Computed values

r2SCAN predicts that Co4 Ge1 Mn4 Si3 in Pm has a ρ_calc of 6.92 g/cm³, an energy relative to the most stable decomposition products of 19 meV per atom, an atomisation energy per atom of 4.54 eV atom⁻¹ and an electronic DOS g(EF) of 0.17 per eV per atom.